MnH2 (#60), at the lattice parameters of MgH2 by PBEsol+DMFT => theoretical E_gap 0.00 eV
Cd4Pd2GaAl (#187), (0001)-plane biaxial strain: +2.4%, cell clamped out of plane by HSE06 => theoretical E_gap 0.00 eV
NSe (#14) by GW (G₀W₀@HSE06) => theoretical E_gap 2.30 eV
PF3 (P63) by r2SCAN+D3(BJ) (remark: doubtful) => theoretical E_gap 6.32 eV
TiRuAl2 (#216), (111)-plane biaxial strain: +2.25%, cell clamped out of plane by PBEsol => theoretical E_gap 0.27 eV
Ca2NbN3 (#15) by PBEsol+DMFT => theoretical E_gap 2.94 eV
Li4OBr2 (#139), -1% biaxial strain parallel to (110) by AM05 => theoretical E_gap 4.65 eV
CaTiIrAl (#216) by PBEsol => theoretical E_gap 0.69 eV
Fe2InS2 (#139) by PBEsol => theoretical E_gap 0.00 eV
NbRh2Fe (P4/mmm) by r2SCAN => theoretical E_gap 0.00 eV
Pb2ZnWO6 (#87), at a pressure of 6 GPa by HSE06 => theoretical E_gap 3.38 eV
Sc3Pt2Ga (#71), (010)-plane biaxial strain: +1%, cell clamped out of plane by r2SCAN => theoretical E_gap 0.00 eV